First-principles data

trigonal PbIrPAs (P3m1, trigonal) | PET-OMAD-S (machine-learned potential) (remark: doubtful: it relaxed to a cell whose proportions differ from the given one's by over 8%) | elastic constant C11 79.92 GPa | elastic constant C12 71.60 GPa | elastic constant C13 58.49 GPa | elastic constant C33 67.77 GPa | elastic constant C44 -3.51 GPa
tetragonal lithium beryllium cadmium germanide LiBe2CdGe (P4/nmm, tetragonal) | PET-OMAD-S (machine-learned potential) | elastic constant C11 64.62 GPa | elastic constant C12 71.78 GPa | elastic constant C13 40.19 GPa | elastic constant C33 127.1 GPa | elastic constant C44 19.13 GPa
rhombohedral zinc bismuth titanium oxide ZnBi2TiO6 (R3, rhombohedral) | MACE-MPA-0 (machine-learned potential) | elastic constant C11 158.3 GPa | elastic constant C12 87.06 GPa | elastic constant C13 13.13 GPa | elastic constant C33 98.20 GPa | elastic constant C44 8.18 GPa
rhombohedral GePb3C4 (R3m, rhombohedral) | PET-MAD-S 1.6 (machine-learned potential) | elastic constant C11 140.2 GPa | elastic constant C12 113.5 GPa | elastic constant C13 12.30 GPa | elastic constant C33 59.90 GPa | elastic constant C44 -0.76 GPa
hexagonal Mg4As2Te (P-6m2, hexagonal), same cell size and shape as Mg4As2Se | PET-OMat-S (machine-learned potential) | elastic constant C11 80.09 GPa | elastic constant C12 60.33 GPa | elastic constant C13 20.17 GPa | elastic constant C33 80.15 GPa | elastic constant C44 -2.28 GPa
trigonal silver palladium gold germanide AgPd2AuGe2 (P3m1, trigonal) | MACE-MPA-0 (machine-learned potential) | elastic constant C11 109.9 GPa | elastic constant C12 127.3 GPa | elastic constant C13 71.33 GPa | elastic constant C33 72.14 GPa | elastic constant C44 16.52 GPa
rhombohedral silver chromium selenide AgCrSe2 (R-3m, rhombohedral) | PET-OMat-S (machine-learned potential) | elastic constant C11 97.37 GPa | elastic constant C12 45.45 GPa | elastic constant C13 49.13 GPa | elastic constant C33 83.60 GPa | elastic constant C44 -6.27 GPa
δ-ZrH2 | PBE (remark: doubtful: the cell is unstable against strain in DFT) | elastic constant C11 89.23 GPa | elastic constant C12 155.8 GPa | elastic constant C44 -32.75 GPa
rhombohedral AgInOS (R3m, rhombohedral) | MACE-MPA-0 (machine-learned potential) | elastic constant C11 135.7 GPa | elastic constant C12 85.65 GPa | elastic constant C13 48.85 GPa | elastic constant C33 70.63 GPa | elastic constant C44 -110.2 GPa
trigonal Hf2As2S (P-3m1, trigonal) | PET-OMat-S+D3(BJ) (machine-learned potential) (remark: doubtful: the cell is unstable against strain in DFT) | elastic constant C11 90.64 GPa | elastic constant C12 0.60 GPa | elastic constant C13 0.54 GPa | elastic constant C33 -2.35 GPa | elastic constant C44 -35.89 GPa
bcc Ni | PBE (remark: doubtful: the cell is unstable against strain in DFT) | elastic constant C11 142.1 GPa | elastic constant C12 213.3 GPa | elastic constant C44 152.8 GPa
trigonal CdPbSeTe (P3m1, trigonal) | PET-OMat-S (machine-learned potential) (remark: doubtful: the cell is unstable against strain in DFT) | elastic constant C11 39.70 GPa | elastic constant C12 19.84 GPa | elastic constant C13 19.16 GPa | elastic constant C33 37.50 GPa | elastic constant C44 -7.36 GPa
trigonal lanthanum scandium oxide LaScO3 (P3m1, trigonal) | SevenNet-0 (machine-learned potential) | elastic constant C11 148.1 GPa | elastic constant C12 146.8 GPa | elastic constant C13 52.16 GPa | elastic constant C33 96.02 GPa | elastic constant C44 42.14 GPa
hexagonal zinc tantalum nitride ZnTaN2 (P-6m2, hexagonal) | PET-OMat-S (machine-learned potential) | elastic constant C11 452.9 GPa | elastic constant C12 142.5 GPa | elastic constant C13 47.68 GPa | elastic constant C33 542.0 GPa | elastic constant C44 -80.70 GPa
MgCrO2 (P4/mmm) | MACE-MPA-0 (machine-learned potential) (remark: not the ground state) | elastic constant C11 354.6 GPa | elastic constant C12 175.8 GPa | elastic constant C13 -35.93 GPa | elastic constant C33 211.9 GPa | elastic constant C44 -20.66 GPa
SrAl2TiO6 (P4/mmm) | rigid-ion Morse (force field) | elastic constant C11 207.1 GPa | elastic constant C12 224.1 GPa | elastic constant C13 131.5 GPa | elastic constant C33 314.7 GPa | elastic constant C44 36.18 GPa